DFT results

Crystal  Symmetry  Case  Theory  Result
Cl3 Cs1 Ga1  P1̄  -  SevenNet-l3i5 (machine-learned potential)  ΔH_f -1.56 eV per atom
Pd2 Sn1 Ti1  -  (100)-oriented film, ~8 Å thick ({110} of the parent tetragonal lattice)  PBEsol+DMFT  largest persistent d-electron local moment in the paramagnet 0.688 Bohr magnetons; largest instantaneous d-shell magnetic moment 1.723 Bohr magnetons; mass enhancement m*/m 1.367
YCoGa5  P4/mmm  Ni substituting for Co, 1 in 4  DFT-r2SCAN  lattice parameter a 4.195 Å; unit-cell parameter c 6.751 Å; average distance from the dopant site to its 8 nearest neighbors 2.471 Å; change in average atomic volume 0.428 %
KLuW₂O₈ (KLuW)  C2/c  neutral O vacancy (site 2 of 4), supercell of 24 atoms  DD-PBE0  calculated widest gap in the density of states around E_F 2.642 eV; calculated energy separation between the highest filled and lowest empty states 2.354 eV; net spin magnetisation per cell 2 Bohr magnetons; maximum local spin moment 0.682 Bohr magnetons